First-principles data

We ran PBE0@PBE on rocksalt sodium chloride (001) (14.0 Å film) and found that its E_vac − E_VBM is 8.14 eV. Measurements on NaCl (Fm-3m) find an ionisation energy of 8.54 eV (photoelectric threshold).